BSE on r2SCAN gives chalcopyrite magnesium silicon phosphide a P K-edge linear dichroism of 0.07 Mb and a Bethe-Salpeter exciton binding energy E_b of the first P 1s absorption peak of -0.4 eV.
BSE on r2SCAN predicts that chalcopyrite ZnGeP2 (space group I-42d) has a P K-edge linear dichroism of 0.05 Mb and a Bethe-Salpeter exciton binding energy E_b of the first P 1s absorption peak of 0.2 eV.